Simulation summary

[r2SCAN] Pb3STe2 in P-3m1, no. 164: G_Hill = 26.99 GPa, polycrystalline Young's modulus (Hill) = 67.82 GPa, VRH Poisson's ratio = 0.256, polycrystalline longitudinal sound velocity = 3.233 km s⁻¹, transverse acoustic velocity v_T in polycrystalline form = 1.851 km s⁻¹
[r2SCAN] HgNa2SSe3Sn in Cm, no. 8: G_Hill = 6.48 GPa, polycrystalline Young's modulus (Hill) = 17.89 GPa, VRH Poisson's ratio = 0.381, polycrystalline longitudinal sound velocity = 2.644 km s⁻¹, transverse acoustic velocity v_T in polycrystalline form = 1.161 km s⁻¹
[PET-MAD-S 1.6 (machine-learned potential)] Al4GeSb2Se in I-42m: G_Hill = 30.89 GPa, polycrystalline Young's modulus (Hill) = 78.13 GPa, C11 = 81.38 GPa, C12 = 42.59 GPa, C13 = 40.68 GPa, C33 = 87.59 GPa
[MACE-MPA-0 (machine-learned potential)] Ag5Pt2 in I4/mmm, no. 139: G_Hill = 38.14 GPa, polycrystalline Young's modulus (Hill) = 102.5 GPa, C11 = 194.4 GPa, C12 = 52.60 GPa, C13 = 90.38 GPa, C33 = 132.1 GPa